{"compound": "Ti4NbN5", "space_group": "R-3m", "method": "GGA-PBEsol", "density of states N(E) averaged over approximately EF ± 0.2 eV [states/eV per atom]": 0.429}
{"compound": "Ge5C3", "space_group": "Cm", "method": "GGA-PBEsol", "density of states N(E) averaged over approximately EF ± 0.2 eV [states/eV per atom]": 0.122}
{"compound": "NiSi2", "space_group": "I4/mcm", "method": "GGA-PBEsol", "density of states N(E) averaged over approximately EF ± 0.2 eV [states/eV per atom]": 0.305}
{"compound": "NiTi2", "space_group": "Fm-3m", "method": "GGA-PBE", "density of states N(E) averaged over approximately EF ± 0.2 eV [states/eV per atom]": 1.864}
{"compound": "TaMoSe2Te2", "space_group": "P3m1", "system": "(0001)-plane biaxial strain: -1.2%", "method": "rev-vdW-DF2", "density of states N(E) averaged over approximately EF ± 0.2 eV [states/eV per atom]": 0.551, "E_strain [meV atom⁻¹]": 4.035, "average of the two in-plane principal stresses (tension taken as positive) [GPa]": -2.139}
{"compound": "ordered Sn0.25Ge0.75", "space_group": "P3m1", "system": "(0001)-plane biaxial strain: +1.6%", "method": "LDA", "density of states N(E) averaged over approximately EF ± 0.2 eV [states/eV per atom]": 0.063, "E_strain [meV atom⁻¹]": 5.693, "average of the two in-plane principal stresses (tension taken as positive) [GPa]": 2.286}
{"compound": "WTi3Si4", "space_group": "Pmm2", "method": "r²SCAN", "remark": "doubtful: the average over energy may be far from the value at the Fermi level itself, and can even change the other way", "density of states N(E) averaged over approximately EF ± 0.2 eV [states/eV per atom]": 0.443}
{"compound": "ZrTiSe3Te", "system": "sheet", "method": "r²SCAN", "density of states N(E) averaged over approximately EF ± 0.2 eV [states/eV per atom]": 0.208}
{"compound": "Hf2WTi2N5", "space_group": "Imm2", "method": "r²SCAN", "density of states N(E) averaged over approximately EF ± 0.2 eV [states/eV per atom]": 0.443}
{"compound": "NaYAsBr", "space_group": "P4/mmm", "method": "optB88-vdW", "remark": "doubtful", "density of states N(E) averaged over approximately EF ± 0.2 eV [states/eV per atom]": 0.025}
{"compound": "rock-salt YP", "space_group": "Fm-3m", "method": "AM05", "density of states N(E) averaged over approximately EF ± 0.2 eV [states/eV per atom]": 0.116}
{"compound": "TaNbCN", "space_group": "P4/mmm", "system": "+2.4% biaxial strain in (100), no Poisson relaxation", "method": "r²SCAN", "density of states N(E) averaged over approximately EF ± 0.2 eV [states/eV per atom]": 0.406, "average Fermi velocity [10⁵ m/s]": 8.358, "E_strain [meV atom⁻¹]": 28.15, "average of the two in-plane principal stresses (tension taken as positive) [GPa]": 16.53}
{"compound": "MoGeSi", "space_group": "I4mm", "system": "uniaxial strain ∥ [110]: +1.5%", "method": "GGA-PBEsol", "remark": "doubtful", "density of states N(E) averaged over approximately EF ± 0.2 eV [states/eV per atom]": 0.134}
{"compound": "fcc Pt", "method": "GGA-PBE", "density of states N(E) averaged over approximately EF ± 0.2 eV [states/eV per atom]": 1.869, "average Fermi velocity [10⁵ m/s]": 4.131, "isotropic shear modulus μ (Hill approximation) [GPa]": 55.41, "VRH-averaged elastic modulus E [GPa]": 154.9, "elastic tensor component C11 [GPa]": 311.1, "elastic tensor component C12 [GPa]": 221.8, "experiment": "shear modulus 61 GPa (polycrystal, 291 K, pure, cast), Young's modulus 170 GPa (polycrystal, wire), C11 347 GPa (fcc), C12 251 GPa (cubic, single crystal, 298 K)"}
{"compound": "HfVW2Si4", "space_group": "Pmm2", "method": "GGA-PBEsol", "density of states N(E) averaged over approximately EF ± 0.2 eV [states/eV per atom]": 0.548}
{"compound": "Nb2SnMoS8", "system": "two-dimensional crystal, uniaxial Δa/a0 = +3.2% at fixed transverse dimensions, with a the shortest lattice vector", "method": "GGA-PBE", "density of states N(E) averaged over approximately EF ± 0.2 eV [states/eV per atom]": 0.420, "E_strain [meV atom⁻¹]": 7.284, "σ2D (uniaxial, tensile positive) [N/m]": 2.231}
{"compound": "CuInO2", "space_group": "P4/mmm", "system": "under 12 GPa", "method": "GGA-PBE", "density of states N(E) averaged over approximately EF ± 0.2 eV [states/eV per atom]": 0.267, "average Fermi velocity [10⁵ m/s]": 6.183}
{"compound": "Ti5Se4", "space_group": "I4/m", "method": "LDA", "density of states N(E) averaged over approximately EF ± 0.2 eV [states/eV per atom]": 0.746}
{"compound": "gray antimony (Sb)", "system": "uniaxial strain ∥ [11-20]: +1%", "method": "GGA-PBEsol", "remark": "doubtful: the average over energy may be far from the value at the Fermi level itself, and can even change the other way", "density of states N(E) averaged over approximately EF ± 0.2 eV [states/eV per atom]": 0.073}
{"compound": "Co3Au", "space_group": "Pm-3m", "system": "uniaxial strain ∥ [111]: +1.5%", "method": "GGA-PBE", "density of states N(E) averaged over approximately EF ± 0.2 eV [states/eV per atom]": 1.007, "average Fermi velocity [10⁵ m/s]": 3.471, "near-EF spin polarization [%]": -73.45, "largest atomic spin magnetic moment [μ_B]": 1.759}
{"compound": "Si2CGe", "space_group": "Cm", "system": "-1.5% biaxial strain in (001), no Poisson relaxation", "method": "r²SCAN", "density of states N(E) averaged over approximately EF ± 0.2 eV [states/eV per atom]": 0.310}
{"compound": "PdPt", "space_group": "Imm2", "method": "GGA-PBEsol", "density of states N(E) averaged over approximately EF ± 0.2 eV [states/eV per atom]": 1.795}
{"compound": "C15 ZrV2", "space_group": "Fd-3m", "method": "AM05", "density of states N(E) averaged over approximately EF ± 0.2 eV [states/eV per atom]": 1.940}
{"compound": "Nb4BPS2", "space_group": "P-3m1", "method": "GGA-PBE", "density of states N(E) averaged over approximately EF ± 0.2 eV [states/eV per atom]": 0.514}